DFT results

At the rev-vdW-DF2 level, TlSO3F [P-1, no. 2] shows a mean atomic volume of 16 A^3/atom. In the lab, GaNb3 (Pm-3n) shows a band gap of 0 eV (A15, a metal, no gap). At the DFT-PBE level, A15 GaNb3 [Pm-3n, no. 223] shows a calculated E_g of 0.0 eV. When HgI (I4/mmm) is measured, the density is 7.7 g/cm³ (tetragonal). At the vdW-DF3-opt2 level, moschelite (HgI) [I4/mmm] shows a calculated density of 7.74 g/cm^3 and a formation energy ΔE_cp relative to the most competing phases of -39 meV/atom. According to r2SCAN+rVV10, RbLuMg3Se5 [P63mc] has a Debye-averaged speed of sound of 2.32 km s⁻¹, a maximum sound velocity over all directions of 4.39 km s⁻¹, a lowest elastic wave velocity along any direction of 1.80 km s⁻¹, a polycrystalline specific acoustic impedance ρv_L of 17.8 MRayl and a Cahill's glass limit of the phonon thermal conductivity at room temperature of 0.48 W/m-K. At the DFT-r2SCAN level, NaFeN2 [I-42d] shows a heat of formation of 0.0 eV atom⁻¹. At the r2SCAN+U+rVV10 level, FeI3 [C2/m, no. 12] shows a net magnetic moment μ of 0.0 μ_B/atom. According to r2SCAN+U, Eu2RhSi [Amm2] has an E(trivalent) − E(divalent) of 0.55 eV per ion and a divalent-to-trivalent volume collapse of 13.3 %. Experiment gives Cs2SiF6 (Fm-3m) a formation enthalpy of -2801 kJ/mol (298 K). According to DFT-HSE06, Cs2SiF6 [P-3m1, no. 164] has a heat of formation of -3.3 eV atom⁻¹.